We ran HISS on near-interfacial O_i defect in an a-HfO2/a-SiO2 stack (1.8 Å into the amorphous HfO2 from interface 2, bonded to 4 Hf at charge +2, bonded to 2 Hf + 1 Si at charge -2) (remark: one site in one model; includes a wider rearrangement of the stack; the defect moves or rebonds away from this site; not converged with the cell's size; its depth differs with its charge; the same calculation in HSE06 missed its lab check) and found that its transition level above valence band of amorphous HfO2 (0/-2) is 2.10 eV.

We ran HSE06 on oxygen vacancy near the a-HfO2/a-Al2O3 interface (z = 1.7 Å into a-HfO2 (z = 0 at interface 2), bonding neighbors: 1 Al, 2 Hf) (remark: one site in one model; the glass itself may hold the carrier; includes a wider rearrangement of the stack; the carrier is trapped on other atoms nearby; not converged with the cell's size; this method missed its lab check) and found that its transition level above valence band of amorphous HfO2 (+1/0) is 4.84 eV, its transition level below conduction band of amorphous HfO2 (+1/0) is 0.71 eV, its transition level above valence band of amorphous Al2O3 (+1/0) is 4.59 eV and its transition level below conduction band of amorphous Al2O3 (+1/0) is 0.85 eV.